{"formula": "scandium orthotantalate (ScTaO4)", "sg": "I4_1/a", "xc": "GGA-PBEsol", "mean electron mass [m_e]": 1.62}
{"formula": "PbCuAgGeS3Se", "sg": "P1", "xc": "HSE", "bulk modulus [GPa]": 16}